compound  case  theory  remark  result
bare (110) face of NiAl  Se atom (bonded to 2 Ni and 2 Al of the surface) of reacted H2Se (split into Se (on Al and Ni) and 2 × H (on Ni)), at a coverage of 1.08/nm²  PBEsol ΔSCF on r2SCAN+rVV10 geometries  not checked against measurements; other products may be lower  core-level Se 3d5/2 binding-energy shift (relative to Se bonded to 2 H in gaseous H2Se, after adding the adsorbate-free surface's work function) -3.48 eV
clean Si(100)-p(2×2) with buckled dimers  Se atom (in HSe; bonded to H, and to Si of the surface) of reacted H2Se (split into HSe (on Si) and H (on Si)), at a coverage of 0.85/nm²  HSE06 ΔSCF on r2SCAN+rVV10 geometries  not checked against measurements; other products may be lower  core-level Se 3d5/2 binding-energy shift (relative to Se bonded to 2 H in gaseous H2Se) -2.94 eV
gaseous bis(trimethylsilyl)selenium (Se(SiMe3)2)  Se atom (bonded to 2 Si), one molecule in free space  r2SCAN ΔSCF on r2SCAN+rVV10 geometries  its lab check passed, but lacked some of these elements  core-level Se 3d5/2 binding-energy shift (relative to Se bonded to 2 H in gaseous H2Se) -2.60 eV; initial-state part of the Se 3d5/2 shift (relative to Se bonded to 2 H in gaseous H2Se) -1.26 eV; final-state (screening) part of the Se 3d5/2 shift (relative to Se bonded to 2 H in gaseous H2Se) -1.34 eV
0.25 ML O(hcp)/Ru(0001)-(2×2)  Se atom (in HSe; bonded to H, and to 3 Ru of the surface) of reacted H2Se (split into HSe (on Ru) and H (on Ru)), at a coverage of 0.99/nm²  RPBE ΔSCF on r2SCAN+rVV10 geometries  not checked against measurements; other products may be lower  core-level Se 3d5/2 binding-energy shift (relative to Se bonded to 2 H in gaseous H2Se, after adding the adsorbate-free surface's work function) -2.71 eV
bare (111)-oriented rhodium surface  Se atom (bonded to 3 Rh of the surface) of reacted H2Se (split into Se (on Rh) and 2 × H (on Rh)), at a coverage of 1.01/nm²  PBEsol ΔSCF on r2SCAN+rVV10 geometries  not checked against measurements; other products may be lower  core-level Se 3d5/2 binding-energy shift (relative to Se bonded to 2 H in gaseous H2Se, after adding the adsorbate-free surface's work function) -2.95 eV
uncovered (111) face of CoSi2 with a terminal silicon–cobalt–silicon trilayer  Se atom (bonded to 2 H, and to Co of the surface) of intact adsorbed H2Se, at a coverage of 0.91/nm²  RPBE ΔSCF on r2SCAN+rVV10 geometries  not checked against measurements; at best metastable, as a reacted form is lower  core-level Se 3d5/2 binding-energy shift (relative to Se bonded to 2 H in gaseous H2Se, after adding the adsorbate-free surface's work function) -1.29 eV